| formula | system | method | remark | result |
|---|---|---|---|---|
| the reaction Ir(acac)3* → Ir(acac)2* + acac* on Ir(211) precovered with 5.5 CH3 per nm² | 1.82 nm² cell, acac: acetylacetonate | harmonic transition-state theory on rev-vdW-DF2 | this method missed its lab check on clean surfaces' barriers; may be too fast, as any rise to the separated fragments isn't counted | log10(k$_1$/s⁻¹), forward step, T = 200 °C -12.2; log10(k$_1$/s⁻¹), forward step, T = 300 °C -7.9; log10(k$_1$/s⁻¹), forward step, T = 400 °C -4.8; decadic logarithm of the reactive sticking coefficient at 300 °C in the absence of blocking by the layer -21.2 |
| the reaction Ru(CH2CHCHCH2)(CO)3* → Ru(CH2CHCHCH2)(CO)2* + CO* on Ru(0001) precovered with 7.5 NH per nm² | 1.59 nm² cell | harmonic transition-state theory on RPBE//rev-vdW-DF2 | a ligand is bound by another atom than usual; the layer has a lower arrangement that the search missed; may be too fast, as any rise to the separated fragments isn't counted; the reactant is unbound in this method, so this means little | log10(k$_1$/s⁻¹), forward step, T = 200 °C 12.3; log10(k$_1$/s⁻¹), forward step, T = 300 °C 12.5; log10(k$_1$/s⁻¹), forward step, T = 400 °C 12.6 |
| CH$_3$CH(CH$_3$)OH* dissociation to CH$_3$CH(CH$_2$)OH* + H* on CH$_2$CHCH$_2$/Rh(111) with 3.0 CH$_2$CHCH$_2$ species/nm² | 1.01 nm² cell | harmonic transition-state theory on RPBE//rev-vdW-DF2 | may be too fast, as any rise to the separated fragments isn't counted; the reactant is unbound in this method, so this means little | log10(k$_1$/s⁻¹), forward step, T = 200 °C -0.1; log10(k$_1$/s⁻¹), forward step, T = 300 °C 2.0; log10(k$_1$/s⁻¹), forward step, T = 400 °C 3.6 |
| Al(CH$_3$CH(CH$_2$)CH$_3$)3* decomposition to Al(CH$_3$CH(CH$_2$)CH$_3$)2* and CH$_3$CH(CH$_2$)CH$_3$* on the Al/Ru-terminated (110) surface of RuAl | - | harmonic transition-state theory on optB88-vdW//rev-vdW-DF2 | the same calculation in rev-vdW-DF2 missed its lab check on barriers | log10(k$_1$/s⁻¹), forward step, T = 200 °C 12.2; log10(k$_1$/s⁻¹), forward step, T = 300 °C 12.5; log10(k$_1$/s⁻¹), forward step, T = 400 °C 12.7; log10 k$_b$ (s⁻¹ per site, unit coverages) at 300 °C 10.2; log10 of the reactive sticking probability at 300 °C 0.0 |
| reaction MoO2(acac)2* → MoO(acac)2* + O* on Mo(321) precovered with 1.2 acac per nm² | 1.67 nm² cell, acac: acetylacetonate | harmonic transition-state theory on optB88-vdW//rev-vdW-DF2 | the same calculation in rev-vdW-DF2 missed its lab check on clean surfaces' barriers; the saddle has no imaginary mode on a rigid slab; may be too fast, as any rise to the separated fragments isn't counted | log10(k$_1$/s⁻¹), forward step, T = 200 °C 10.2; log10(k$_1$/s⁻¹), forward step, T = 300 °C 10.6; log10(k$_1$/s⁻¹), forward step, T = 400 °C 10.8; decadic logarithm of the reactive sticking coefficient at 300 °C in the absence of blocking by the layer 0.0 |
| the reaction Al(iPr-amd)(C2H5)* → Al(iPr-amd)* + C2H5* on Al-terminated Ni2Al3(10-11) | iPr-amd: N,N'-diisopropylacetamidinate | harmonic transition-state theory on optB88-vdW//rev-vdW-DF2 | the same calculation in rev-vdW-DF2 missed its lab check on barriers; the barrier may be far too high, as the top wasn't joined to the reactant; no saddle, as the path falls straight to the products | log10(k$_1$/s⁻¹), forward step, T = 200 °C 4.6; log10(k$_1$/s⁻¹), forward step, T = 300 °C 6.6; log10(k$_1$/s⁻¹), forward step, T = 400 °C 7.9; log10 k$_b$ (s⁻¹ per site, unit coverages) at 300 °C 7.8 |
| the reaction SiH3CH3* → SiH2CH3* + H* on Si-terminated PtSi(011) (axes b < a < c) precovered with 7.6 F per nm² | 1.58 nm² cell | harmonic transition-state theory on optB88-vdW//rev-vdW-DF2 | the same calculation in rev-vdW-DF2 missed its lab check on clean surfaces' barriers; the surface itself rearranges; the layer rearranges into a lower form than its reference; it may split as it lands; the layer has a lower arrangement that the search missed; the saddle has no imaginary mode on a rigid slab; counts from the reactant's rearranged layer; the top may be too high, as its layer is in a higher form than the reactant's; may include a further rebuilding of the surface | log10(k$_1$/s⁻¹), forward step, T = 200 °C 4.6; log10(k$_1$/s⁻¹), forward step, T = 300 °C 5.9; log10(k$_1$/s⁻¹), forward step, T = 400 °C 6.8 |
| AlClI* → AlCl* + I* on θ-CuAl$_2$(101) (Al/Cu-terminated) | - | harmonic transition-state theory on optB88-vdW//rev-vdW-DF2 | the same calculation in rev-vdW-DF2 missed its lab check on barriers | log10(k$_1$/s⁻¹), forward step, T = 200 °C 9.6; log10(k$_1$/s⁻¹), forward step, T = 300 °C 10.1; log10(k$_1$/s⁻¹), forward step, T = 400 °C 10.5; log10 k$_b$ (s⁻¹ per site, unit coverages) at 300 °C 8.9 |
| reaction CoCp(CO)2* → Co(cyclo[CCHCHCHCH])(CO)2* + H* on Si-terminated CoSi2(111) precovered with 6.1 Co per nm² | 1.49 nm² cell | harmonic transition-state theory on r2SCAN+rVV10//rev-vdW-DF2 | the same calculation in rev-vdW-DF2 missed its lab check on clean surfaces' barriers; may include the slab's own magnetism; an adsorbed state may be short-lived; it may split as it lands; may be too fast, as any rise to the separated fragments isn't counted | log10(k$_1$/s⁻¹), forward step, T = 200 °C 9.6; log10(k$_1$/s⁻¹), forward step, T = 300 °C 10.1; log10(k$_1$/s⁻¹), forward step, T = 400 °C 10.5 |
| reaction TiCpCl3* → TiCl3* + (Cp)* on Al-terminated γ-TiAl(110) precovered with 7.3 CH3 per nm² | 1.37 nm² cell | harmonic transition-state theory on r2SCAN+rVV10//rev-vdW-DF2 | the same calculation in rev-vdW-DF2 missed its lab check on clean surfaces' barriers; the surface itself rearranges; the energy of spin polarization is rev-vdW-DF2's; the layer rearranges into a lower form than its reference; the saddle has no imaginary mode on a rigid slab; the program warned about an electronic state; counts from the reactant's rearranged layer; a lower path may have been missed; DFT didn't follow the whole path; the slab's lower magnetic state isn't used; may be too fast, as any rise to the separated fragments isn't counted | log10(k$_1$/s⁻¹), forward step, T = 200 °C -4.7; log10(k$_1$/s⁻¹), forward step, T = 300 °C -1.5; log10(k$_1$/s⁻¹), forward step, T = 400 °C 0.7 |
| CH$_3$CHC* → CH$_2$CHC* + H* on η2-CuAl(001) (Al/Cu-terminated, axis convention b < c < a) | - | harmonic transition-state theory on optB88-vdW//rev-vdW-DF2 | the same calculation in rev-vdW-DF2 missed its lab check on barriers; the barrier may be too low, as DFT didn't follow the whole path | log10(k$_1$/s⁻¹), forward step, T = 200 °C 1.6; log10(k$_1$/s⁻¹), forward step, T = 300 °C 3.5; log10(k$_1$/s⁻¹), forward step, T = 400 °C 4.8; log10 k$_b$ (s⁻¹ per site, unit coverages) at 300 °C 5.2 |
| Al(C$_2$H$_5$)F$_2$* → Al(C$_2$H$_5$)F* + F* on the Al-terminated NiAl(100) surface | - | harmonic transition-state theory on rev-vdW-DF2 | this method missed its lab check on barriers | log10(k$_1$/s⁻¹), forward step, T = 200 °C 8.5; log10(k$_1$/s⁻¹), forward step, T = 300 °C 9.3; log10(k$_1$/s⁻¹), forward step, T = 400 °C 9.9; log10 k$_b$ (s⁻¹ per site, unit coverages) at 300 °C 9.2; log10 of the reactive sticking probability at 300 °C 0.0 |